DFT results

According to PBEsol ΔSCF on r²SCAN+rVV10 geometries, a C atom (bonded to H, O and 2 C; one of 4 alike) of intact adsorbed Zr(OiPr)4 on α-cristobalite SiO$_{2}$(101) surface with 4.9 single silanol groups per nm² (adsorbate coverage of 0.61 per nm²) (remark: its lab check passed, but had no case like this; at best metastable, as a reacted form is lower) has a core-level C 1s binding energy (from the vacuum level of the adsorbate-free surface, calibrated to one measured line) of 291.38 eV.